First-principles data

Crystal  System  Functional  Remark  Result
the aqueous oxidation of the Si-Si bond of SiF-Si at a corner of a ten-atom cage cut from silicon and capped with H, as on a (111) face (a cluster model of silicon) by HO2⁻  3 further explicit waters, etchant at 1 mol/L, multistep oxidation  r²SCAN-D4/SMD//B3LYP-D4  this method missed its lab check  activation free energy at 25 °C (largest rise from the reactants or any earlier minimum, on or off the pathway) 55.2 kJ mol⁻¹; lg(k/s⁻¹) per bond from Eyring theory at 25 °C and c(etchant) = 1 mol/L 3.1
the aqueous cleavage of the Ge-Si bond of Ge(SiH3)2(OH)-SiH3 (a cluster model of SiGe) by water (helped by NH3)  3 further explicit waters, etchant at 1 mol/L, associative path  LC-ωPBE-D3(BJ)/SMD//B3LYP-D4  this method missed its lab check; ωB97M-V's barriers for Ge and SiGe are far above those from measured etch rates  Δ‡G at 25 °C (greatest increase from the reactants or any preceding local minimum) 130.3 kJ mol⁻¹; lg(k/s⁻¹) per bond from Eyring theory at 25 °C and c(etchant) = 1 mol/L -10.0